Computed values

*CHCC → *CH + *C2 on the Si-terminated (112) facet of tetragonal-phase MoSi2 by optB88-vdW//rev-vdW-DF2 (remark: the same calculation in rev-vdW-DF2 missed its lab check; the surface itself rearranges; a much lower path may exist) → activation energy from the adsorbed reactant 2.14 eV
P42/nmc HfO2 containing 3.12 cation% Gd, 3.12 cation% Sc and compensating vacancies on 1.56% of O sites, relaxed lattice parameters and positions (zero stress), one Hf30GdScO63 SQS, no configurational averaging by PBEsol (remark: the same calculation in r2SCAN+rVV10 missed its lab check; the tetragonal cell is distorted, and is tetragonal only on average) → energy difference from the polar Pca2_1 phase, E − E(Pca2_1) 33.6 meV per formula unit
CoSi2 (Fm-3m), Ag migration by the vacancy mechanism, on Si's site, paired with a vacancy of Si by PBEsol on r²SCAN geometries (remark: not checked against measurements; a structure wasn't relaxed in its final electronic state; an upper bound; activation energies built on it missed their lab check) → activation energy for migration in three dimensions 1.50 eV, highest saddle-point energy for solute jumps, relative to the most stable solute–vacancy pair 1.30 eV
Zr(NEtMe)4 adsorbed on fluorinated wurtzite ZnO(10-10), with 11.9 F per nm², coverage 0.50 per nm², intact by r²SCAN+rVV10 (remark: the surface is metastable, as it has a lower form; a bond of the surface opens) → surface preparation energy (distortion to the adsorption geometry) 2.13 eV, adsorbate deformation energy 1.37 eV, ΔE_int of the deformed adsorbate and slab -6.54 eV, E_ads,nl (nonlocal dispersion part of the adsorption energy) -0.94 eV
surface dissociation step Ti(NH3)F4* + * → Ti(NH3)F3* + F* on N/Ti-terminated TiN(100) by rev-vdW-DF2 → d_TS(Ti-F), breaking bond 3.51 Å, magnitude of the imaginary frequency at the transition state in the rigid-slab approximation 100 cm-1, net adsorbate charge at the transition state from Bader analysis -0.96 e, ZPE correction to the forward barrier -0.02 eV
CH3CHCH* → CH3CCH* + H* on Rh(111) by RPBE//rev-vdW-DF2 → activation energy from the adsorbed reactant 0.31 eV
AlH(N(CH3)3) adsorbed on Al-terminated γ-TiAl(110) by r²SCAN+rVV10//rev-vdW-DF2 (remark: the same calculation in rev-vdW-DF2 missed its lab check; the slab's lower magnetic state isn't used) → formation energy ΔE_f with respect to solid aluminum and gaseous CH4, NH3 and H2 1.46 eV
4H-silicon carbide, C-on-Si antisite defect next to the Si vacancy (CSi–VSi), 4H polytype, charge -3, spin 1/2, on the hexagonal site of Si and the quasi-cubic site of Si, about Cs symmetry, nucleus: Si with 4 C at 1.87 to 1.89 Å, 4.64 Å from the atom with the most spin, mean of 2 alike by PBEsol on HSE06 geometries (remark: the isotropic part lacks core polarization) → A_iso(²⁹Si) -8.78 MHz, ²⁹Si anisotropic hyperfine parameter b (with A∥ = a + 2b) -1.50 MHz
Al7GaN8 (#8), interstitial Co atom (Co(i)), ordered alloy by G₀W₀@r²SCAN + r²SCAN relaxation energies (remark: a lower state may be missing; less sure for a partly filled d or f shell; an unsure finite-size correction; the host's gap may be too narrow; not converged with the cell's size; not checked against measurements) → (+3/+2) triple donor level above the valence band 0.99 eV
gaseous CHF2O, name: difluoromethoxy radical by B2GP-PLYP-D3(BJ)//ωB97X-D3(BJ) → EA (adiabatic) 3.75 eV
diamond (carbon), substitutional Al next to substitutional O (AlC–OC), most stable geometry for each charge state by r²SCAN → P_min (q = -1, E_F at VBM), lowest principal value of the elastic dipole tensor P_ij (P > 0 for expansion) 10.0 eV, elastic dipole P_mid (intermediate eigenvalue, positive for outward expansion of the crystal), charge -1, E_F = VBM 28.1 eV, maximum principal elastic dipole, charge -1, E_F − E_VBM = 0 (positive for expansion) 59.4 eV
a 3-atom Al cluster on α-cristobalite SiO2(101) with 4.9 single silanols per nm², lowest form found, unreacted with the surface by PBEsol (remark: the same calculation in r2SCAN+rVV10 missed its lab check; rests on an intact structure that is metastable against reacting with the surface) → per-atom dissociation energy of the supported cluster into isolated adatoms 1.02 eV, energy cost of splitting off one atom as an isolated adatom 2.13 eV, formation energy per atom with respect to bulk metal 1.99 eV, E_b = (E_slab + n E_atom − E_cluster/slab)/n 1.82 eV
the gas-phase dissociative electron attachment e⁻ + MnMe(CO) → Mn(CO)⁻ + CH3 by B2GP-PLYP-D3(BJ)//ωB97X-D3(BJ) (remark: not checked against measurements; spin-contaminated; a structure keeps a stray imaginary mode) → thermodynamic threshold (T = 0 K) 1.69 eV
amorphous multicomponent oxide with In, Ga and Zn cations in a mole ratio of 2:1:2, In atom (with a share of the trapped electrons; neighbours O at 2.11, 2.18, 2.34 and 2.39 Å; nearest metal Ga at 2.70 Å; 2.01 Å from the defect) at an O vacancy (charge 0; the missing O was bonded to 3 In and 1 Ga; nearest metals Ga at 1.8 Å, In at 2.0 Å, In at 2.4 Å, In at 2.5 Å and Ga at 3.5 Å) by r²SCAN (remark: a learned potential made the glass) → excess s-electron population in the atomic sphere over that of the same atom in the absence of the defect 0.12
gas-phase dissociative ionization e⁻ + Rh(thd)(CO) → Rh(CO)⁺ + thd + 2 e⁻, thd: 2,2,6,6-tetramethyl-3,5-heptanedionato by ωB97M-V//ωB97X-D3(BJ) (remark: not checked against measurements) → thermodynamic threshold (T = 0 K) 11.10 eV
amorphous In-Ga-Zn oxide (In:Ga:Zn = 3:1:1), Ga atom (with a share of the trapped electrons; neighbours O at 1.87, 1.87 and 1.92 Å; nearest metal Zn at 2.33 Å; 3.32 Å from the defect) at interstitial H (charge -1; as a hydroxyl; nearest metals In at 2.6 Å, In at 2.6 Å, In at 3.2 Å, Ga at 3.3 Å and Zn at 3.7 Å) by r²SCAN (remark: such values missed their lab check; a learned potential made the glass; metals trap two of the electrons, and in HSE06 such forms are almost never as stable as charge +1) → quadrupole interaction constant C_Q of the ⁷¹Ga nucleus -25.1 MHz, EFG asymmetry parameter η 0.44
an N dangling bond (backed by three Ga) near the interface of SiO2 on the polar faces of GaN, 0.9 Å into the GaN from interface 2, the N face, (000-1), of GaN against SiO2, total charge 0, reaction: N• + H2 → N-H + H by LC-ωPBE (remark: one path at one site in one model; not checked against measurements) → initial-state energy, E_IS, with the lone neutral dangling bond and H2 in the gas phase as the energy zero 0.04 eV, final-state energy relative to the isolated neutral dangling bond and gas-phase H2 -0.51 eV, ΔE_rxn (separated reactants → separated products) -0.54 eV
near-interfacial V_O in model 2 of an amorphous SiO2/InGaZnO4 bilayer, both layers amorphous, 5.4 Å into the amorphous SiO2 from interface 1, total charge +1, reaction: Si-H-Si → Si-Si + H on a nearby anion by r²SCAN + harmonic transition-state theory (remark: one path at one site in one model; only H's modes are counted; no tunnelling; not checked against measurements) → k_f,H/k_f,D at 125 °C 2.1, k_f,H/k_f,D at 400 °C 1.7
otherwise H-passivated Si(001)-2×1 surface with rebonded SB steps, reaction Si3H8(g) → Si2H5* + SiH3* (dissociative adsorption) at two neighbouring rebonded atoms at a step's foot (bare Si and bare Si), surface cell area 4.73 nm² by transition-state theory on rev-vdW-DF2//r²SCAN+rVV10 (remark: r2SCAN+rVV10 missed its lab check on barriers; a barrierless path may exist) → log10 k (s⁻¹) for barrier crossing from the adsorbed state, 800 °C 11.8, log10 k (s⁻¹) for barrier crossing from the adsorbed state, 1000 °C 11.9
N3≡Si• dangling bond near the Si3N4/GaN polar-face interfaces, 5.1 Å into the amorphous Si3N4 from interface 2, the N face, (000-1), of GaN against Si3N4, total charge 0, reaction: Si-H + HF → Si-F + H2 by r²SCAN+rVV10 (remark: one path at one site in one model; not checked against measurements) → activation barrier in the forward direction 1.69 eV, E_a,rev 0.68 eV, reaction energy ΔE_r (E_FS − E_IS) 1.01 eV
Al(CH3)Br(ads) → AlBr(ads) + CH3(ads) on Al3Ti(110) with Al termination by harmonic transition-state theory on r²SCAN+rVV10//rev-vdW-DF2 (remark: the same calculation in rev-vdW-DF2 missed its lab check on barriers) → log10(k_f/s⁻¹) at 200 °C 7.5, log10(k_f/s⁻¹) at 300 °C 8.3, log10(k_f/s⁻¹) at 400 °C 8.9, log10 k_b (s⁻¹ per site, unit coverages) at 300 °C 12.7
gaseous RhH(CO)3, name: tricarbonylhydridorhodium by CCSD(T)//ωB97X-D3(BJ) (remark: not checked against measurements) → vertical IP 8.60 eV, adiabatic ionization energy 8.42 eV, vertical electron affinity 0.82 eV, EA (adiabatic) 1.15 eV, vertical detachment energy (VDE) of the anion 2.07 eV
CH3CH2CH3 on Cu(111) by optB88-vdW//rev-vdW-DF2 (remark: the same calculation in rev-vdW-DF2 missed its lab check on binding energies) → Gibbs adsorption energy within the harmonic approximation at 200 °C and 10 Pa 0.66 eV, Gibbs adsorption energy within the harmonic approximation at 300 °C and 10 Pa 0.87 eV, Gibbs adsorption energy within the harmonic approximation at 400 °C and 10 Pa 1.08 eV
the reaction cyclo[CCHCHCH(O)CHCH]* + O* → cyclo[CCCHCH(O)CHCH]* + OH* on Ru(10-15) by harmonic transition-state theory on rev-vdW-DF2 (remark: this method missed its lab check on barriers) → log10 of the forward rate constant in s⁻¹ at 200 °C, per site at unit coverages -1.9, log10 of the forward rate constant in s⁻¹ at 300 °C, per site at unit coverages 0.8, log10 of the forward rate constant in s⁻¹ at 400 °C, per site at unit coverages 2.7, log10 k_b (s⁻¹ per site, unit coverages) at 300 °C 2.8